DFT results

cubic Y2O3 (Ia-3), antimony atom occupying an yttrium lattice site, charge -2, on the Y site with 6 O at 2.25 to 2.33 Å, atom: Sb with 3 O at 2.11 to 2.54 Å, part of the defect by PBEsol ΔSCF on r2SCAN geometries (remark: such values missed their lab check, which had only other elements) -> Sb 3d XPS chemical shift vs. Sb on the Y site (q = +2) -3.19 eV
YNi2Al3 (P6/mmm), r2SCAN structure by PBEsol + Boltzmann transport with a constant mean free path (remark: the same calculation in r2SCAN missed its lab check; the mean Hall coefficient's sign depends on the scattering that is assumed) -> low-field ordinary Hall constant at 295 K for a field applied along the a direction (positive if hole-like) 1.80 ×10⁻¹⁰ m³/C, RH (ordinary, B → 0, B ∥ c, T = 295 K, negative if electron-like) -9.79 ×10⁻¹⁰ m³/C, 295 K ordinary Hall coeff. (low field, avg. over directions, − for electrons, + for holes) -2.07 ×10⁻¹⁰ m³/C
thermal ALD of NiSi on the nickel/silicon-terminated (111) face of NiSi with (TMEDA)NiCl2 in the first half-cycle and SiH3Cl in the second, doses: 10 Pa for 2 s then 100 Pa for 10 s, with 5 s purges, tmeda: tetramethylethylenediamine by a mean-field microkinetic model on r2SCAN+rVV10//rev-vdW-DF2 (worse than guessing on published processes) (remark: this model missed its lab check; growth from the precursor alone may be false; the model has no sink for the precursor's carbon, so any that stays limits growth; some by-products' volatility is assumed; the precursor may be bound too weakly, as this method favours another spin; a dose's limit may be the assumed depth at some temperatures) -> minimum temperature of the ALD window, scanned from 50 to 400 °C 375 °C
the reaction MoI2* → MoI* + I* on Mo(111) by harmonic transition-state theory on rev-vdW-DF2 (remark: this method missed its lab check on barriers) -> 200 °C forward rate constant, log10(k/s⁻¹) 8.6, 300 °C forward rate constant, log10(k/s⁻¹) 9.2, 400 °C forward rate constant, log10(k/s⁻¹) 9.7, log10 of the reverse reaction rate per site in s⁻¹ at unit coverages and 300 °C 9.0
diamond cubic Si (Fd-3m), interstitial C next to interstitial O, charge +1, spin 1/2, about Cs symmetry, nucleus: Si with 1 O at 1.77 Å, 1 C at 1.82 Å and 3 Si at 2.32 to 2.59 Å, 1.82 Å from the atom with the most spin, mean of 2 alike by DD-PBE0 on HSE06 geometries (remark: sensitive to the k-mesh) -> net spin within the atom's Voronoi cell 0.017 electrons
wurtzite GaN (P63mc), interstitial N, charge 0, Cs symmetry, atom: the defect's N, with 1 N and 2 Ga as neighbours by r²SCAN -> largest eigenvalue of the on-site force-constant matrix (all other atoms held fixed) 43.9 eV/Å², middle eigenvalue of the on-site force-constant matrix with all other atoms held fixed 23.5 eV/Å², smallest eigenvalue of the on-site force-constant matrix with all other atoms held fixed 6.80 eV/Å²
gas-phase dissociative ionization e⁻ + nBuOH → nBu + OH⁺ + 2 e⁻, parent molecule: 1-butanol by B2GP-PLYP-D3(BJ)//ωB97X-D3(BJ) (remark: this method's mean absolute error is over its lab check's limit) -> 0 K thermochemical threshold energy 16.81 eV
ScAl7N8 (Cm), arsenic atom occupying an aluminum lattice site, an ordered alloy, on the 2a site with 4 N neighbours at a mean 1.91 Å by r2SCAN with HSE06 band edges (remark: the host's gap may be too narrow) -> transition level (0/2+) above Ev 2.97 eV, transition level (0/2+) below Ec 2.37 eV, transition level (2-/0) above Ev 4.26 eV, transition level (2-/0) below Ec 1.08 eV
Si2ON2 (Cmc21), interstitial Zn by r2SCAN with HSE06 band edges (remark: a lower state may be missing) -> maximum stable charge state, q_max 2 e, lowest stable net charge -2 e
ZrO2 in the polar orthorhombic Pca2_1 structure with Al replacing 3.12% and Y replacing 3.12% of the cations, charge-balanced by vacancies on 1.56% of the O sites, stress-free, one quasi-random Zr30AlYO63 cell by HSE06 on r2SCAN+rVV10 geometries (remark: not checked against measurements) -> calculated bandgap energy (counting any defect levels) 5.19 eV
asymmetric 26.5° grain boundary (7 -12 4)/(-13 -6 2) (Σ19) in fcc Ir by PBEsol with spin–orbit coupling + Landauer transport (remark: the same calculation in r2SCAN missed its lab check) -> Sharvin-corrected specific resistance 0.630 fΩ m², mean probability of electron backscattering into the (7 -12 4) grain for incidence from that grain 54.6 %, mean probability of electron backscattering into the (-13 -6 2) grain for incidence from that grain 55.3 %, ballistic Landauer conductance per unit area 0.8720 ×10¹⁵ S/m²
SiCH2CHCH2* dissociation to CH2CHCH2* and Si* on CoSi(100) with mixed Co/Si termination by RPBE//rev-vdW-DF2 -> activation energy from the adsorbed reactant 0.86 eV
Ga dangling bond (backed by three N) with Ge in place of the Ga near the interface of SiO2 on the polar faces of GaN, 0.7 Å into the GaN from interface 1, the Ga face, (0001), of GaN against SiO2 by HSE06 (remark: one site in one model; a hybrid's energy for a metal is a doubtful reference; not checked against measurements) -> passivation reaction energy (negative if exothermic) exchanging atoms with Ge and α-Ga (Fermi level at mid-gap of GaN) 1.18 eV
adsorbed Ag cluster of size n = 4 on W(110), unreacted with the surface by RPBE (remark: the same calculation in r2SCAN+rVV10 missed its lab check) -> energy of the heaped or upright form less the flat-lying form 0.71 eV
isolated slab with 4 metal-atom layers built from bulk ferroelectric Pca21 ZrO2 in the (100) orientation, polar axis c, in-plane lattice relaxed, with areas as cut, bare by r2SCAN+rVV10 (remark: not checked against measurements) -> mean cation Bader charge QB in cation layer 1 from the higher-vacuum-level side 2.58 e, mean cation Bader charge QB in cation layer 2 from the higher-vacuum-level side 2.67 e, mean cation Bader charge QB in cation layer 3 from the higher-vacuum-level side 2.67 e, mean cation Bader charge QB in cation layer 4 from the higher-vacuum-level side 2.61 e
substrate-free alpha-Al2O3 film (R-3c corundum) with (01-12) orientation and 8 layers of cations, indexed on a 4.8 × 4.8 × 13.0 Å cell, with 2 H2O taken up on each face per 24 Å² cell by one-shot HSE06 on r2SCAN+rVV10 orbitals and geometries (remark: this method missed its lab check; sensitive to the arrangement of H; the k-mesh can miss a band edge) -> bulk-referenced ionization potential (average of the two surfaces) 7.58 eV
a (110) superlattice of rutile TiO2 and HfO2, 1 and 3 cation planes in turn, stress-free, space group Pm, the ideal rutile cell's axes a ≤ b, single domain at 0 K and fixed strain by PBEsol (remark: the same calculation in r2SCAN+rVV10 missed its lab check; the cell is polar, so this may be a frozen ferroelectric's response; undoped rutile TiO2 comes out much too soft) -> mean static relative permittivity 31.3, out-of-plane static dielectric constant 32.3, static relative permittivity along the a axis 31.2, static εr along b 31.2, c-axis static dielectric constant 31.6
hydroxylated α-cristobalite SiO2(101) with 4.9 single silanols per nm², reaction O-H* + SiMe3(OMe) + H2O → O-SiMe3* + MeOH + H2O (first ligand exchange), 1.63 nm² cell by rev-vdW-DF2//r2SCAN+rVV10 (remark: not checked against measurements) -> co-adsorption energy of the two molecules in the initial state, with negative values meaning binding -1.46 eV, reaction energy ΔE, separated reactants → separated products -0.35 eV, reaction energy ΔE, separated reactants → separated products, at the most favorable site found -0.42 eV, pre-desorption reaction energy, from separated reactants to adsorbed products -1.42 eV, desorption energy E_des of both volatile products 1.06 eV
OSG (SiCOH) with two methyl groups per three Si atoms (modeled as Si27C18O45H54), reaction Si-CH3 + H2 → Si-H + CH4 of one molecule with one Si-CH3 bond, mean over 3 typical bonds by r2SCAN+rVV10 (remark: barely checked against measurements; the glass is a bond-switching model; probably about 0.2 eV too low, to judge by coupled cluster on molecules) -> saddle-point energy (isolated molecule + pristine glass taken as zero) 2.97 eV, activation energy Ea from the lowest-energy pre-reaction state at the bond 3.05 eV
freestanding 1T-PtSe2 monolayer with one Ti adatom by r2SCAN+rVV10 (remark: such values missed their lab check) -> double donor level (+/2+) above Ev -0.47 eV, double donor level (+/2+) below Ec 2.04 eV, vacuum-referenced (+2/+1) charge transition level -6.42 eV
gaseous PtOBr⁺, triplet, cation of: bromooxoplatinum by ωB97M-V//ωB97X-D3(BJ) (remark: the singlet is spin-contaminated, so the true gap may differ much) -> ΔE_elec(singlet − triplet) 0.35 eV
adsorbed SiFCH3 on the Si termination of C49-TiSi2(021) (indexed with a < c < b) by rev-vdW-DF2 (remark: this method missed its lab check) -> E_form using CH4, SiH4, HF and H2 gases as references -1.61 eV
Σ7(321)[-111] symmetric tilt GB of CsCl-type NiAl with Ni replacing Al, 1.09 solute atoms per nm² by r²SCAN (remark: not checked against measurements) -> segregation energy relative to the equivalent site in bulk NiAl (negative if bound), most stable site -0.52 eV
a single Ag adatom on bare β-Mo2N(001) by RPBE (remark: the same calculation in r2SCAN+rVV10 missed its lab check on metal adatoms) -> ΔE_ads from the free atom (negative = exothermic) -1.963 eV